Computed values

Formula, Symmetry, Case, Functional, Remark, "Change in the relaxed work of separation per C atom (its segregation energy from the crystal to the new surface, negative if it embrittles) [eV]", Relative change in the relaxed work of separation (from the pure crystal's) [%], Relaxed work of separation (both faces together) [J/m²]
AlN, P6₃mc, "(101̄0) cleavage with C replacing N atoms at the fracture plane, wurtzite phase, C areal density 1.62 nm⁻², i.e. 1 per 4 in-plane primitive cells, no net charge, cleavage between atomic layers separated by 1.79 Å, mixed Al/N termination on each side", PBEsol on rescaled r2SCAN geometries, not checked against measurements; may depend on the slab's thickness, -0.75, -4.1, 4.50
TiN, Fm-3m, "cleavage through a sheet of interstitial C in the (100) plane, 2.79 C per nm² or 1 per 4 primitive cells of the plane, neutral cell, cut between atomic planes 2.12 Å apart, with Ti and N outermost on both sides", RPBE on rescaled r2SCAN geometries, not checked against measurements; on the face the guest exchanges with a host atom, -3.64, -78.2, 0.446